Simulation summary

Formula  Space group  Case  Functional  Remark  Result
MnP-type ZrTe(001) surface  -  3.5 Å film  PBE  -  electronic density of states near the Fermi level (within about 0.2 eV) 1.814 states/eV per atom
TaN  P-62m  (10-10) surface, 15.1 Å film  LDA  -  electronic density of states near the Fermi level (within about 0.2 eV) 0.381 states/eV per atom
ScAgGe(10-10) surface  P-62m  3.9 Å film  rev-vdW-DF2  -  electronic density of states near the Fermi level (within about 0.2 eV) 1.014 states/eV per atom
NiAs-type CrSb(10-10) surface  P63/mmc  6.7 Å film  AM05  -  electronic density of states near the Fermi level (within about 0.2 eV) 0.667 states/eV per atom; spin polarization near EF 43.53 %; maximum spin magnetic moment on a single atom 3.058 μB
Li2AgPb  -  film, in (110) orientation,, about 9 Å thick, with Mg for the outermost Pb  PBEsol  -  electronic density of states near the Fermi level (within about 0.2 eV) 0.358 states/eV per atom
fluorite-type CoSi2(110) surface  -  9.4 Å film  PBE  -  electronic density of states near the Fermi level (within about 0.2 eV) 0.559 states/eV per atom
Li2IrGa  F-43m  -  PBEsol  -  electronic density of states near the Fermi level (within about 0.2 eV) 0.287 states/eV per atom; Fermi-surface average of vF 8.351 10⁵ m/s
NiSi  Pmmn  -  rSCAN  -  electronic density of states near the Fermi level (within about 0.2 eV) 0.268 states/eV per atom; Fermi-surface average of vF 5.932 10⁵ m/s
NbN  -  film, in (10-10) orientation,, about 10 Å thick, with Mo for the outermost Nb  PBEsol  -  electronic density of states near the Fermi level (within about 0.2 eV) 0.428 states/eV per atom; spin polarization near EF 31.04 %
ZrTiSi2  Pmn21  (100) surface, 9.2 Å film  LDA  -  electronic density of states near the Fermi level (within about 0.2 eV) 0.542 states/eV per atom
Ni3Sn4  C2/m  (110) surface, 3.9 Å film  optB88-vdW  -  electronic density of states near the Fermi level (within about 0.2 eV) 0.787 states/eV per atom
ordered W0.5Mo0.5(010) surface  Imma  8.9 Å film  PBE  doubtful  electronic density of states near the Fermi level (within about 0.2 eV) 0.921 states/eV per atom
NbSbF(11-20) surface  R3m  7.6 Å film  PBEsol  -  electronic density of states near the Fermi level (within about 0.2 eV) 0.624 states/eV per atom
VTaC2  R-3m  -  rev-vdW-DF2  -  electronic density of states near the Fermi level (within about 0.2 eV) 0.386 states/eV per atom; Fermi-surface average of vF 5.089 10⁵ m/s
W2MoGeSi5  Fmm2  (010) surface, 20.4 Å film  LDA  -  electronic density of states near the Fermi level (within about 0.2 eV) 0.348 states/eV per atom
Ti2MoAl  Fm-3m  (110) surface, 8.9 Å film  PBEsol  -  electronic density of states near the Fermi level (within about 0.2 eV) 1.027 states/eV per atom
β-Sn(110) surface  I41/amd  10.3 Å film  RPBE  -  electronic density of states near the Fermi level (within about 0.2 eV) 0.526 states/eV per atom
ZrTiSiGe  P21/m  (010) surface, 7.4 Å film  revPBE  -  electronic density of states near the Fermi level (within about 0.2 eV) 0.637 states/eV per atom
MoFe2B4  Immm  -  LDA  -  electronic density of states near the Fermi level (within about 0.2 eV) 0.543 states/eV per atom; spin polarization near EF -64.80 %; maximum spin magnetic moment on a single atom 0.776 μB
NiCuAl2  P4/mmm  -  PBEsol  -  electronic density of states near the Fermi level (within about 0.2 eV) 0.224 states/eV per atom
Ta2NbSi6  C222  -  r²SCAN  -  electronic density of states near the Fermi level (within about 0.2 eV) 0.334 states/eV per atom
ScBC  P63/mmc  -  r²SCAN  -  electronic density of states near the Fermi level (within about 0.2 eV) 0.118 states/eV per atom
Co2NiSi6  P-3m1  -  rev-vdW-DF2  -  electronic density of states near the Fermi level (within about 0.2 eV) 0.230 states/eV per atom
ZrMoN2(11-20) surface  P-6m2  5.9 Å film  LDA  -  electronic density of states near the Fermi level (within about 0.2 eV) 0.730 states/eV per atom
Ni3Al4(001) surface  C2/m  9.0 Å film  vdW-DF-cx  -  electronic density of states near the Fermi level (within about 0.2 eV) 0.547 states/eV per atom
ordered Ta0.5Nb0.5Al3(010) surface  C2/m  3.9 Å film  PBE  -  electronic density of states near the Fermi level (within about 0.2 eV) 0.913 states/eV per atom
InTe  Fm-3m  (110) surface, 17.4 Å film  revPBE+D3(BJ)  doubtful  electronic density of states near the Fermi level (within about 0.2 eV) 0.510 states/eV per atom
MnRhP4(110) surface  P2/m  7.3 Å film  PBE  doubtful  electronic density of states near the Fermi level (within about 0.2 eV) 0.629 states/eV per atom
ordered Ge0.5SiSn0.5C(11-20) surface  P3m1  5.3 Å film  PBE+D3  -  electronic density of states near the Fermi level (within about 0.2 eV) 0.275 states/eV per atom
Ti2HfCN2(010) surface  Imm2  8.7 Å film  PBEsol  -  electronic density of states near the Fermi level (within about 0.2 eV) 0.280 states/eV per atom
NiFe(100) surface  C2/m  4.1 Å film  r²SCAN  -  electronic density of states near the Fermi level (within about 0.2 eV) 0.877 states/eV per atom; spin polarization near EF -65.95 %; maximum spin magnetic moment on a single atom 3.076 μB
CoCu(11-20) surface  P-6m2  8.6 Å film  PBEsol  -  electronic density of states near the Fermi level (within about 0.2 eV) 1.127 states/eV per atom; maximum spin magnetic moment on a single atom 1.842 μB